Zr4Co7Ge6 (space group Im-3m) was studied in r2SCAN meta-GGA, where its α_sol (flat surface) equals 46 %, its light transmittance τv of a layer of thickness 10 nm under daylight illumination equals 18 %, its LSPR quality factor −ε′/ε″ (λ = 300 nm) equals 0.00 and its reflectance at 300 nm equals 49 %. The (001) surface of Zn2GeSiN4 (space group P21) was studied in r2SCAN meta-GGA, where its surface energy per unit area equals 2.00 J/m². Within r2SCAN meta-GGA, Re3Sc2Ti (space group R-3m) is found to have a bulk modulus K of 192 GPa. Ag2In2Se6Si (space group Cc) was studied in Boltzmann equation in r2SCAN+rVV10, where its off-diagonal fraction κOD/κL at 300 K (BTE, r2SCAN) equals 21.68 %, its lattice thermal conductivity anisotropy ratio κ_max/κ_min at 300 K (BTE, r2SCAN) equals 1.39, its κ_lat along the lowest-conductivity axis (T = 300 K, BTE, r²SCAN) equals 0.49 W/(m·K), its average phonon linewidth-to-frequency ratio at 300 K from the Boltzmann transport equation with r2SCAN equals 5.16 % and its isotropic average of the lattice thermal conductivity tensor at 300 K (Boltzmann transport, r2SCAN meta-GGA) equals 0.59 W/(m·K).